| crystal | space group | case | theory | energy of substitution [eV] |
|---|---|---|---|---|
| Al$_3$GaAs$_2$Sb$_2$ | P3m1, No. 156 | substitutional Hg impurity at the Ga site, 1-in-4 replacement | r²SCAN | 1.14 |